Computed values

O-vacancy complex with 2 N in place of 2 neighboring O, near the interface between amorphous HfO2 and the amorphous InGa3Zn2O8 beneath it, 0.2 Å into the amorphous HfO2 from interface 1
functional: HISS
remark: one site in one model; includes a wider rearrangement of the stack; a lower structure may be missing; the defect moves or rebonds away from this site; not checked against measurements
ΔE of passivation exchanging atoms with molecular N2 and O2 (negative means exothermic), EF = midgap of amorphous InGa3Zn2O8: 7.51 eV

an O vacancy with 2 N in place of 2 O beside it near the interface of amorphous Al2O3 on amorphous InGaZn4O7, 0.2 Å into the amorphous Al2O3 from interface 1
functional: r2SCAN meta-GGA
remark: one site in one model; a nearby site is lower; a lower state of another sort isn't counted; a lower structure may be missing; includes a wider rearrangement of the stack; not checked against measurements
ΔE of passivation exchanging atoms with molecular N2 and O2 (negative means exothermic), EF = midgap of amorphous InGaZn4O7: 8.55 eV